Ba8PdO2 (C2/m), (110) slab, Ba termination above Ba and O by r2SCAN+rVV10 → work function 2.48 eV
bixbyite indium(III) oxide, vacancy-Mg pair (V_In–Mg_In) by PBE0 → transition level above valence band (0/-1) 1.97 eV, transition level above valence band (-1/-3) 2.93 eV
Sr3Al3Ge2SbO14 (P321), substitutional Mn impurity at the Sb site by r2SCAN with HSE06 band edges (remark: further charges may be stable) → unpaired electrons (charge -1) 3, unpaired electrons (charge -2) 4
CaFe2Sb2(PO4)6 (R-3), (10-14) slab, half a plane of O termination above 2 O and FeSb by r2SCAN+U → outer atoms move out from slab middle (O) 0.00 Å
antimony(III) sulfate (Sb2(SO4)3) (P2_1/c), O self-interstitial, in the growth that favours it most by r2SCAN with HSE06 band edges → formation energy with Fermi level at valence band top (charge +2) 0.24 eV, formation energy with Fermi level at valence band top (charge +1) 1.89 eV, formation energy with Fermi level at valence band top (charge 0) 3.18 eV, formation energy with Fermi level at valence band top (charge -1) 4.36 eV, formation energy with Fermi level at valence band top (charge -2) 6.25 eV
Nb2Te6I (P2_1/c) by r2SCAN+rVV10 → layer electron affinity 4.09 eV, layer thickness between outermost nuclei 5.13 Å, layer spacing in the crystal 6.78 Å, shortest contact between layers 3.73 Å
zinc-blende silicon carbide, H-Al pair (H_i–Al_Si) by HSE06 → binding energy (positive if they attract) (Fermi level at mid-gap) 1.20 eV, binding energy (positive if they attract) (Fermi level at the conduction band's bottom) 0.23 eV
WGe2 (Pnma), (100) surface, ending in Ge over Ge and 2 W by r2SCAN → outer atoms move out from slab middle (Ge) -0.12 Å
zircon-type ScAsO4 (I41/amd), Mn on Sc's site, in the growth that favours it most by r2SCAN with HSE06 band edges (remark: further charges may be stable) → formation energy with Fermi level at valence band top (charge -4) 20.19 eV
vanadium digermanide (VGe2) (P6_222), (10-10) slab, half a plane of Ge termination above V and, on the other side, half a plane of Ge termination above Ge by r2SCAN → mean surface energy 1.33 J/m², mean tensile surface stress averaged over directions 0.9 N/m
SrHf(BO3)2 (R-3), (01-12) surface, ending in O over B, O, O and SrHf by r2SCAN → computed gap at face 5.41 eV
zinc-blende gallium(III) phosphide (F-43m), vacancy-S pair (V_Ga–S_P) by HSE06 → net spin moment (charge -1) 1 μB, net spin moment (charge -2) 0 μB
ScCu4In (F-43m), (100) slab, half a plane of Sc termination above 2 Cu by r2SCAN → outer atoms move out from slab middle (Sc) -0.35 Å
dithallium tritelluride (Tl2Te3) (C2/c), (001) slab, half a plane of Te termination above Te and Tl by r2SCAN+rVV10 → surface energy 0.33 J/m2
chromium(VI) oxide (CrO3) (Ama2), (010) slab, O termination above O, from the bulk band edges by r2SCAN+rVV10 → electron affinity 6.48 eV
Ca2AlTaO6 (P21/c), (10-1) surface, ending in half a plane of O over half a plane of O, O, Ca2AlTa, O and 2 O, from the bulk band edges by r2SCAN → ionization energy 7.13 eV